Calculated properties

A 2D slab of Re2SSeTe2 [P-1] (N = 2 layers) was studied in DFT (r2SCAN), where its harmonic mean of the directional hole effective masses equals 1.973 m0. Within hybrid DFT (HSE06), a Ni3Sn2Sb(100) slab [Cmcm] (d_slab = 17.7 Å) is found to have a mean density of states in a window of roughly ±0.2 eV centred on EF of 0.391 states/eV per atom. Within DFT (r2SCAN), a neutral Zn antisite on the Ge site (Zn_{Ge}) (4-fold site) in Ba2ZnGa4Ge3 [P-4m2] (30-atom simulation cell) is found to have an average outward displacement of the defect's nearest neighbors of -0.037 Å and a largest host-atom relaxation distance of 0.082 Å. Within PBEsol+DMFT, a neutral F vacancy (V_{F}) (site 1 of 3) in ScMnF5 [C2/c] (28-atom simulation cell) is found to have a largest long-lived d-shell local moment in the paramagnetic state of 4.916 μB and a maximum instantaneous local moment of a d shell of 4.925 μB. Within MN15-L, In4Ga3AlSe8 [P-42m] is found to have a mean density of states in a window of roughly ±0.4 eV centred on EF of 0.122 states/eV per atom. Within OFR2, Al substituting for Si (next to 5 Ni and 4 Pt) in PtNi3Si2 [P4mm] (1 in 8) is found to have a mean density of states in a window of roughly ±0.4 eV centred on EF of 0.226 states/eV per atom. Al-site Ru (Ru_{Al}) (site 1 of 3) in WAl5 [P6_322] (sublattice concentration 1/40) was studied in r²SCAN+SOC, where its mean density of states in a window of roughly ±0.4 eV centred on EF equals 0.283 states/eV per atom. Within MVS, Mo-site Sc (Sc_{Mo}) in A15 Mo3Sn (sublattice concentration 1/24) is found to have a mean density of states in a window of roughly ±0.4 eV centred on EF of 0.534 states/eV per atom. I substituting for Te in Pb2SeTe [Pmmn] (1 in 8) was studied in DFT (PBEsol), where its substitution energy equals -0.16 eV. Within HISS, a (110) surface slab of RhCo (~9 Å thick ({100} of the parent cubic lattice), outermost Co replaced by Nb) is found to have a calculated energy band gap of 0.00 eV. Within DFT (PBEsol), Te-site Cl (Cl_{Te}) (next to 2 Hg and 2 Zn) in Hg2Zn2SeTe3 [P-4m2] (sublattice concentration 1/12) is found to have a substitution energy of -0.03 eV. Within hybrid DFT (HSE06), Ru3Pd4 [C2/m] is found to have an average volume per atom of 14.1 Å^3/atom. Sr2SnSb2 [P4/mbm] was studied in DFT (PBEsol) (remark: doubtful), where its mean density of states in a window of roughly ±0.2 eV centred on EF equals 0.540 states/eV per atom. Within hybrid DFT (HSE06), a lanthanum dititanate(110) slab [C2/m] (d_slab = 17.3 Å) is found to have an ionization potential of 7.14 eV. Within SevenNet-0 (machine-learned potential), IrPdPtAgO6 [R3] is found to have a bulk modulus B of 137 GPa. Within rev-vdW-DF2, a MgMo2Si2(100) slab [P4/mbm] (d_slab = 9.9 Å) is found to have an electron work function of 4.24 eV.